We ran RPBE//rev-vdW-DF2 on the reaction NbH3(Cp)* → NbH2(Cp)* + H* on Si-terminated NbSi2(10-12) (remark: this method puts whole depositions too far uphill; the surface itself rearranges) and found that its reaction energy for separately adsorbed reactants and products is -0.60 eV.